thermal ALD of TiSi on Si-terminated TiSi(210) (axes b < c < a) from Ti(N(CH3)2)4, then Si2Cl6, then H2, doses: 10 Pa for 2 s then 100 Pa for 10 s then 100 Pa for 10 s, with 5 s purges / a mean-field microkinetic model on rev-vdW-DF2 (worse than guessing on published processes) (remark: this model missed its lab check; growth from the precursor alone may be false; the model has no sink for the precursor's carbon, so any that stays limits growth; whether it grows is reversed if a metal atom can join or leave the film with one halogen; saturation is unsure, as dense layers rebuild the surface; self-limited growth, with solid TiN favoured) / net GPC (Si, 200 °C): 0.45 atoms/nm² / net GPC (Ti, 200 °C): 0.45 atoms/nm²
monoclinic IGZO [P2/m], Os incorporated on the Ga sublattice (Os_Ga), Ga and Zn ordered in rows, charge 0, spin 3/2, about Cs symmetry, nucleus: O with 2 Zn at 1.96 Å, 1 Ga at 2.00 Å and 1 Os at 2.22 Å, 2.22 Å from the atom with the most spin / PBEsol on HSE06 geometries / ¹⁷O hyperfine coupling (Axx + Ayy + Azz)/3: -36.4 MHz / uniaxial hyperfine constant b of the oxygen-17 nucleus (A∥ = a + 2b): -4.41 MHz / ¹⁷O NQCC: -1.68 MHz / integrated spin magnetization in the atom's Voronoi volume: 0.181 electrons